DFT results

Formula & Case & Method & Remark & Result \\
\hline
Al₃Ti thermal ALD (TiBr₄/purge/AlH₃(N(CH₃)₃)/purge) on Al-terminated Al₃Ti(110) & doses: 10 Pa for 2 s then 100 Pa for 10 s, with 5 s purges & a mean-field microkinetic model on rev-vdW-DF2 (worse than guessing on published processes) & this model missed its lab check; some by-products' volatility is assumed; saturation is unsure, as dense layers rebuild the surface; the cycles deposit an excess of the co-reactant's metal; the co-reactant alone keeps depositing its own metal; the outcome rests on a by-product's vapour pressure, which is very unsure & net Al gain per ALD cycle at a substrate temperature of 200 °C 1.3e+07 atoms/nm²; net Ti gain per ALD cycle at a substrate temperature of 200 °C 0.018 atoms/nm² \\
thermal atomic layer deposition of IrAl from IrF₆, followed by AlI₃ and then H₂, on the mixed Al/Ir-terminated IrAl(110) surface & doses: 10 Pa for 2 s then 100 Pa for 10 s then 100 Pa for 10 s, with 5 s purges & a mean-field microkinetic model on rev-vdW-DF2 (worse than guessing on published processes) & this model missed its lab check; saturation is unsure, as dense layers rebuild the surface; by-products leave only because the model's crowding weakens their binding; self-limited growth, off the film's composition; the amount may depend on the film's assumed reach & net Al gain per ALD cycle at a substrate temperature of 300 °C 0.34 atoms/nm²; net Ir gain per ALD cycle at a substrate temperature of 300 °C 0.56 atoms/nm² \\